v2-sregTM gives In₃Bi₃Se₇S (space group R3m, no. 160) a density of states N(E) averaged over approximately EF ± 0.4 eV of 0.253 states/eV per atom. AM05 gives LaRh2Si2 (space group I4/mmm) a density of states N(E) averaged over approximately EF ± 0.4 eV of 0.527 states/eV per atom. vdW-DF-cx predicts that HfZrMoS6 (space group P-31c) (remark: doubtful: the cells may be in different spin or electronic states, so their differences needn't come from the stated change) has a density of states N(E) averaged over approximately EF ± 0.4 eV of 0.456 states/eV per atom. r2SCAN+SOC predicts that UAuSb2 (space group P4/nmm) (+1% biaxial strain in the (001) plane) has a density of states N(E) averaged over approximately EF ± 0.4 eV of 0.711 states/eV per atom, a maximum atom-resolved spin moment of 2.357 μ_B and a largest orbital moment magnitude on any atom of 1.770 μ_B. optB86b-vdW predicts that VSi₂C₃ (space group Cmc2₁, no. 36) (Cmc21 order with 44% unlike pairs) has a density of states N(E) averaged over approximately EF ± 0.4 eV of 0.409 states/eV per atom, a spin polarization near EF of 46.09 % and a maximum atom-resolved spin moment of 0.859 μ_B. r²SCAN gives In4Ga4SeSTe6 (space group Pm) a density of states N(E) averaged over approximately EF ± 0.4 eV of 0.372 states/eV per atom. SCAN+rVV10 gives V6Cr2Mo3In (space group Immm) a density of states N(E) averaged over approximately EF ± 0.4 eV of 0.766 states/eV per atom. r²SCAN gives ErMoO4 (space group I41/amd) (remark: doubtful) a density of states N(E) averaged over approximately EF ± 0.4 eV of 0.714 states/eV per atom, a spin polarization near EF of -88.03 % and a maximum atom-resolved spin moment of 2.661 μ_B.